Computed values

We ran DFT (PBEsol) on triclinic CuMnO2 (space group No. 2) (+3% biaxial strain in the (001) plane) and found that its longest Mn–X distance (X = first-shell neighbor) is 1.944 Å and its εzz (z normal to the (001) plane) is -1.657 %.

When orthorhombic MnFeNi2 (space group No. 47) (-2.4% biaxial strain in the (001) plane) is calculated with DFT (PBEsol), the longest Mn–X distance (X = first-shell neighbor) is 2.515 Å and the εzz (z normal to the (001) plane) is 1.654 %.

When MnCoSb4 (space group P2/m) (-2% uniaxial strain along [100]) is calculated with DFT (PBEsol), the longest Mn–X distance (X = first-shell neighbor) is 2.603 Å and the average lateral strain is 0.963 %.

We ran DFT (PBE) on orthorhombic MnFePtNi (space group No. 47) (+2.4% uniaxial strain along [100]) and found that its longest Mn–X distance (X = first-shell neighbor) is 2.654 Å and its average lateral strain is -1.037 %.

When orthorhombic Mn2Fe2PtNi3 (space group No. 38) (+0.5% uniaxial strain along [100]) is calculated with DFT (PBEsol), the longest Mn–X distance (X = first-shell neighbor) is 2.659 Å and the average lateral strain is -0.100 %.

When MnFePd3Ni3 (space group Amm2) (+1.5% uniaxial strain along [010]) is calculated with DFT (PBE), the longest Mn–X distance (X = first-shell neighbor) is 2.733 Å and the average lateral strain is -0.520 %.

When monoclinic W3MnCo4P4 (space group No. 6) (-0.8% biaxial strain in the (010) plane) is calculated with DFT (PBEsol), the longest Mn–X distance (X = first-shell neighbor) is 2.544 Å.

We ran DFT (PBE) on ζ-Mn2N (space group No. 60) (+2.4% uniaxial strain along [001]) and found that its longest Mn–X distance (X = first-shell neighbor) is 1.968 Å and its average lateral strain is -0.635 %.

We ran DFT (PBEsol) on orthorhombic Mn2PtGa (space group No. 47) (+1% uniaxial strain along [010]) and found that its longest Mn–X distance (X = first-shell neighbor) is 2.740 Å and its average lateral strain is -0.345 %.

We ran DFT (PBEsol) on monoclinic Mn2IrCo (space group No. 12) (+1% biaxial strain in the (001) plane) (remark: not the ground state) and found that its longest Mn–X distance (X = first-shell neighbor) is 2.633 Å and its εzz (z normal to the (001) plane) is -0.823 %.

We ran rev-vdW-DF2 on MnI2 (space group C2/m) (+3.6% uniaxial strain along [010]) and found that its longest Mn–X distance (X = first-shell neighbor) is 2.911 Å and its average lateral strain is -0.950 %.

We ran DFT (PBE) on orthorhombic MnCoPdNi (space group No. 47) (-3% biaxial strain in the (100) plane) and found that its longest Mn–X distance (X = first-shell neighbor) is 2.630 Å and its εzz (z normal to the (100) plane) is 3.923 %.

We ran DFT (PBEsol) on monoclinic NaLiMn3O6 (space group No. 5) (+2% uniaxial strain along [100]) and found that its longest Mn–X distance (X = first-shell neighbor) is 2.221 Å and its average lateral strain is -0.347 %.

When NbMnP (space group Pnma) (-1% uniaxial strain along [010]) is calculated with DFT (PBE), the longest Mn–X distance (X = first-shell neighbor) is 2.933 Å and the average lateral strain is 0.488 %.

We ran DFT (PBEsol) on orthorhombic Mn3FePd3Ni (space group No. 44) (+1.5% uniaxial strain along [100]) (remark: not the ground state) and found that its longest Mn–X distance (X = first-shell neighbor) is 2.800 Å and its average lateral strain is -0.490 %.

We ran DFT (PBE) on V3Mn (space group Cmmm) (+1.2% uniaxial strain along [001]) and found that its longest Mn–X distance (X = first-shell neighbor) is 2.916 Å and its average lateral strain is -0.409 %.

When monoclinic MnCoOS (space group No. 8) (+1% uniaxial strain along [010]) is calculated with DFT (PBE), the longest Mn–X distance (X = first-shell neighbor) is 2.113 Å and the average lateral strain is -0.233 %.

When orthorhombic Mn2IrCu (space group No. 47) (-2.4% uniaxial strain along [100]) is calculated with DFT (PBE), the longest Mn–X distance (X = first-shell neighbor) is 2.663 Å and the average lateral strain is 0.524 %.

We ran DFT (PBEsol) on orthorhombic MnFe2Pd3Ni6 (space group No. 25) and found that its longest Mn–X distance (X = first-shell neighbor) is 2.604 Å.

When monoclinic MnZnS2 (space group No. 8) (-0.75% biaxial strain in the (010) plane) is calculated with DFT (PBEsol), the longest Mn–X distance (X = first-shell neighbor) is 2.361 Å and the εzz (z normal to the (010) plane) is 0.711 %.

We ran r2SCAN meta-GGA on beta-Mn2V2O7 (+1.5% uniaxial strain along [100]) and found that its longest Mn–X distance (X = first-shell neighbor) is 2.220 Å and its average lateral strain is -0.478 %.

When monoclinic MnFe2Ni3 (space group No. 10) (-1.5% biaxial strain in the (001) plane) is calculated with DFT (PBEsol), the longest Mn–X distance (X = first-shell neighbor) is 2.481 Å and the εzz (z normal to the (001) plane) is 0.510 %.

We ran DFT (PBE) on orthorhombic MnCoB2 (space group No. 31) (-0.8% uniaxial strain along [100]) and found that its longest Mn–X distance (X = first-shell neighbor) is 2.200 Å and its average lateral strain is 0.270 %.

When orthorhombic MnS (space group No. 36) (+1% uniaxial strain along [001]) is calculated with DFT (PBEsol), the longest Mn–X distance (X = first-shell neighbor) is 2.332 Å and the average lateral strain is -0.448 %.